{"compound": "bare W(110)", "system": "reaction Hf(MeCp)2Me(OMe) → C14H19HfO* + H* (by C-H scission; Hf(MeCp)2Me(OMe) = methoxo(methyl)bis(methylcyclopentadienyl)hafnium) at a full inhibitor layer of trimethoxy(propyl)silane (bound by Si(nPr)(OMe)3 → SiC5H13O2* + CH2O* + ½ H2; 2.0 per nm²), 1.48 nm² cell, gas at 10 Pa", "method": "transition-state theory on rev-vdW-DF2//r2SCAN+rVV10", "remark": "not checked against measurements; a product has no bond to the surface, and might desorb; the reference layer relaxed to a lower form; with estimated vibrations", "log10(k_−1/s⁻¹) for the reverse step at 250 °C": 5.0}
{"compound": "clean ruthenium (0001) surface", "system": "reaction HfCp(NMe2)3 → C11H22HfN3* + H* (by C-H scission; HfCp(NMe2)3 = (cyclopentadienyl)tris(dimethylamido)hafnium) at a full inhibitor layer of benzenethiol (bound by PhSH → C6H5* + S* + ½ H2; 1.9 per nm²), 1.57 nm² cell, gas at 10 Pa", "method": "transition-state theory on optB88-vdW//r2SCAN+rVV10", "remark": "not checked against measurements; a product has no bond to the surface, and might desorb; the inhibitors move aside, over an unknown barrier; with estimated vibrations", "log10(k_−1/s⁻¹) for the reverse step at 250 °C": 5.9}